Within TASK, a sheet of SnZnS2 (two layers, turned 180°, S over S) (remark: doubtful) is found to have a work function of 2.52 eV.
A sheet of Ni2SnTe2 (two layers, parallel, Te over Te) was studied in r2SCAN+D3(BJ), where its work function equals 5.00 eV.
A nanosheet of GaInSSe₂ (2L, parallel, top-layer Se over bottom-layer In) was studied in r2SCAN+D3(BJ) (remark: doubtful: the k-mesh, or the interpolation on it, may be too coarse), where its work function equals 4.00 eV.
A nanosheet of InSb₂Se (double layer, interlayer rotation 180°, Sb at the Se top site) was studied in r2SCAN+D3(BJ) (remark: doubtful), where its work function equals 5.32 eV.
Within DFT-LDA, a nanosheet of CNbSe₂Ta (double layer, interlayer rotation 180°, Se at the C top site) (remark: doubtful) is found to have a work function of 5.28 eV.
A sheet of PbSnSe2 (two layers, parallel, Pb over Sn) was studied in r2SCAN+rVV10 (remark: doubtful), where its work function equals 5.41 eV.
A nanosheet of GeSb₂Se₄ (2L, parallel, top-layer Se over bottom-layer Ge) was studied in DFT-LDA (remark: doubtful: the k-mesh, or the interpolation on it, may be too coarse), where its work function equals 5.74 eV.
Within r2SCAN+rVV10, a nanosheet of NpO₂F₂ (neptunyl fluoride) (remark: doubtful) is found to have a work function of 7.58 eV.
Within r²SCAN, a nanosheet of TaS₂ (tantalum disulfide) (bilayer, parallel stacking, S over S) is found to have a work function of 6.09 eV.
A nanosheet of ZnSnO₃ (zinc metastannate) (bilayer, parallel stacking, O over O) was studied in DFT-LDA (remark: doubtful), where its work function equals 5.58 eV.
A nanosheet of GeNi₃Te₂ (2L, parallel, top-layer Te over bottom-layer Ge) was studied in HSE06+D3(BJ), where its work function equals 4.48 eV.
Within HSE, a nanosheet of CoSe (cobalt(II) selenide) (double layer, interlayer rotation 180°, Se at the Co top site) (remark: doubtful) is found to have a work function of 4.62 eV.
A sheet of HfBiTe was studied in N12-SX (remark: doubtful), where its work function equals 4.44 eV.
Within rev-vdW-DF2, a nanosheet of FeCl₂ (ferrous chloride) is found to have a work function of 5.68 eV.
A sheet of MnSeTe (two layers, parallel, Se over Se) was studied in HSE03 (remark: doubtful), where its work function equals 4.88 eV.
A sheet of Ni2AsSe2 (two layers, parallel, Se over Se) was studied in vdW-DF, where its work function equals 5.31 eV.
Within rMS-RPBEl, a nanosheet of GaNi₃Te₂ (double layer, interlayer rotation 180°, Te at the Ni top site) is found to have a work function of 4.17 eV.
A nanosheet of NiTe (nickel(II) telluride) (2L, θ = 0°, Te aligned over a deeper Te atom) was studied in r2SCAN+D3(BJ), where its work function equals 4.72 eV.
A nanosheet of AsCo₂Te₂ (2L, parallel, top-layer Te over bottom-layer Co) was studied in r2SCAN+D3(BJ), where its work function equals 4.73 eV.
A nanosheet of AsSe₃Sn (bilayer, parallel stacking, Se over Se) was studied in HSE06+D3(BJ), where its work function equals 5.20 eV.
Within DFT-LDA, a sheet of InSb2Te4 is found to have a work function of 4.64 eV.
Within DFT-LDA, a nanosheet of ordered GeSe₀.₅Te₀.₅ (double layer, interlayer rotation 180°, Se at the Te top site) (remark: doubtful) is found to have a work function of 3.89 eV.
A sheet of Ta2CSeTe (two layers, parallel, Te over C) was studied in rev-vdW-DF2 (remark: doubtful), where its work function equals 5.18 eV.
A sheet of In2O (two layers, parallel, In over a deeper In) was studied in r2SCAN+D3(BJ), where its work function equals 4.27 eV.